Compound, Space group, Case, Functional, Remark, Result
vapor-phase GeH₂ insertion into a bond of AlF₃ producing Al(GeH₂F)F₂, -, -, r²SCAN-D4//ωB97X-D3(BJ), the same calculation in ωB97M-V missed its lab check on activation energies, singlet TS enthalpy at 298 K with respect to the isolated reactants (step 2 of 2) -69.0 kJ mol⁻¹
HCOO adsorbed on Mo(110) already carrying 10.7 CO adsorbates per square nanometre, -, lateral cell area: 1.12 nm², RPBE//rev-vdW-DF2, the same calculation in rev-vdW-DF2 missed its lab check on clean surfaces, "reaction energy to form it from the gases H₂O, CH₄ and H₂ 2.55 eV; adsorption energy penalty vs. the clean surface (positive = weaker binding) 1.57 eV"
hexagonal lanthanum(III) oxide, -, "Si_La-Hᵢ pair, charge +1, spin 1/2, about C1 symmetry, nucleus: La with 7 O at 2.34 to 2.75 Å, 6.74 Å from the atom with the most spin", PBEsol on HSE06 geometries, this charge is never the stable one; probably depends on the cell's size, Voronoi spin population of the atom 0.008 electrons
aqueous-phase scission of the zirconium–oxygen bond in Zr(OH)₃-OZr(OH)₃ (a molecular model for ZrO₂) by HF, -, "6 further explicit waters, etchant at 1 mol/L, a second alternative to the lowest path found, a path on which the metal first binds the new group", ωB97M-V/SMD//B3LYP-D4, "this method missed its lab check; the metal has fewer neighbors than in many solids, so may react far more easily than its film; the metal may hold too few waters; ωB97M-V's barriers on metals are below measured ones; forms with a further bridge, which can be much lower, were left out", Gibbs free energy barrier at 25 °C (largest rise from the reactants or any preceding minimum) 53.6 kJ mol⁻¹
"substrate-free ZrO₂ film with a thickness of 5 cation layers, cut parallel to the (111) plane of the polar Pca21 crystal", -, "polar axis along c, each face with 1 extra O in peroxide form per 46 Å² surface cell", r²SCAN+rVV10, not checked against measurements; it may have no barrier to the lower form; only metastable, "ΔIP vs. bare film (bulk VBM reference, mean of both surfaces) -0.04 eV"
aqueous-phase scission of the indium–phosphorus bond in In(OH)₂(H₂O)-PH₂ (a molecular model for InP) by H₂SO₄, -, "3 additional explicit water molecules, 1 M preassociated etchant, incoming ligand binds to the metal first", ωB97M-V/SMD//B3LYP-D4, this method missed its lab check; includes the metal's uptake of water; the metal may hold too few waters, "hydrogen-transfer TS1 electronic energy relative to separated reactants -75.1 kJ mol⁻¹; electronic energy of the first intermediate relative to the separated reactants (with the bond whole and no new group other than water on the metal) -127.9 kJ/mol; ΔEel(TS2, In–O formation) vs. separated reactants -98.8 kJ mol⁻¹"
aluminum (Al), "Fm3̄m, No. 225", "Cu diffusion via vacancies, substituting for Al, as a complex with a vacant Al site", optB86b-vdW on r²SCAN geometries, not checked against measurements, "3D migration barrier 0.51 eV; energy of the highest solute–vacancy exchange transition state above the lowest-energy solute–vacancy pair 0.51 eV; Eb(solute–vacancy), with Eb > 0 for attraction -0.05 eV"
wurtzite GaN co-doped with Ca (4.17% of cation sites) and Sn (4.17% of cation sites), -, "stress-free, single Ga₄₄Ca₂Sn₂N₄₈ special quasirandom structure, collective polarization reversal through the hexagonal-BN-like intermediate", r²SCAN+rVV10, -, transition-state volume per cation 22.80 Å³; lattice parameter ratio c/a of the transition-state structure 1.405; calculated bandgap energy (at the transition state) 1.62 eV
clean (0001) surface of ruthenium, -, "band of the symmetric Ru-C stretch of CH3 bonded to three Ru (one mode per cell) at the reacting site after the step GaMe3 → GaMe2* + Me*, A_cell = 1.0 nm²", r²SCAN+rVV10, the product may have lower forms, average interatomic distance in the bonds that stretch 2.290 angstrom; Cartesian force constant of the bonded pair projected onto the bond axis 2.1 eV/Å²
"In-Ga-Zn oxide (amorphous, 1:4:1 metal atomic ratio)", -, "O atom (bonded to 1 In and 2 Ga; to 1 In and 3 Ga without the defect; 2.86 Å from the defect) at an O vacancy holding one H (charge +1; as H on metal; the missing O was bonded to 1 In, 1 Ga and 1 Zn; nearest metals Ga at 1.9 Å, In at 2.2 Å, Zn at 2.2 Å, Ga at 3.4 Å and Ga at 3.6 Å)", LAK on r²SCAN geometries, such values missed their lab check; a learned potential made the glass, NQCC C_Q for ¹⁷O 3.15 MHz
clean Ge(100)-p(2×2) with buckled dimers, -, "one impact of a neutral 15 eV Ar atom, at normal incidence, aiming point 0.1 Å from the highest Ge atom, line of incidence 0.10 Å from surface Ge and 1.87 Å from Ge at a depth of 1.6 Å, substrate at 0 K, depths relative to the highest substrate atom, positive into the substrate", r²SCAN molecular dynamics, "one trajectory, not a mean", kinetic energy of the projectile at t = 76.1 fs 0.97 eV
NH₂-terminated α-cristobalite SiO₂(101) (4.9 NH₂/nm²), -, "band of the twist of NH2 bonded to Hf and Si (the higher in wavenumber of 2 such; one mode per cell) at the reacting site after the step N-H* + HfCl4 → N-HfCl3* + HCl, A_cell = 1.6 nm²", HSE06-D3(BJ), not checked against measurements; one of several forms of this termination; the product may have lower forms, infrared band strength per cell for out-of-plane polarisation 6.5 km/mol